Simulation summary

MoW4N5 (space group P-6m2, No. 187), uniaxial strain ε = +0.5% along [0001] by r2SCAN → mean transverse strain ε_trans -0.139 %
Sb2Se2Te (space group R-3m), +3% biaxial strain in the (0001) plane, other dimensions held by PBE+D3 → energy relative to the unstrained structure 16.65 meV per atom, mean in-plane stress (negative in compression) 2.777 GPa
GeSi5 (space group P3m1), +0.75% biaxial strain in the (0001) plane by PBEsol → calculated minimum vertical band gap 1.247 eV
LiAgCl2 (space group R-3m, No. 166), uniaxial strain ε = +1% along [0001] by PBEsol → mean transverse strain ε_trans -0.436 %
CdAu2Pt4Li (space group Pmmm, No. 47), biaxially strained by +2.4% in the (001) plane by PET-MAD-S 1.6 (machine-learned potential) → average volume per atom 16.2 Å³/atom
beta-silicon nitride, biaxially strained by -2.4% in the (0001) plane by PBEsol → static k value 8.3 [measured: unstrained Si3N4 (β, P63/m): static permittivity = 7.9 (ceramic, 298 K)]
Ti3ZrO8 (space group P-4m2, No. 115), at 16 GPa by PBE → unit cell dimension a 3.806 Å, c-axis length 9.467 Å, mass density 4.394 g/cm^3, average nearest-neighbour interatomic distance 1.935 Å, shortest Ti nearest-neighbour distance 1.924 Å, longest Ti–X distance (X = first-shell neighbor) 1.953 Å
PdMn (space group Pm-3m, No. 221) by LDA (remark: not the ground state) → mass density 9.646 g/cm^3, average nearest-neighbour interatomic distance 2.623 Å, unit cell dimension a 3.029 Å, average nearest-neighbor distance at the 8-coordinate Pd site 2.623 Å [measured: a = 3.16 Å (β, CsCl type, approximate)]